Computed values

Compound  Symmetry  Method  Volume [Å³/atom]
cubic Ba3WS6  Fm-3m  r²SCAN  29.0
CuPt-ordered InGaAs2  R3m  PET-OMat-S (machine-learned potential)  26.8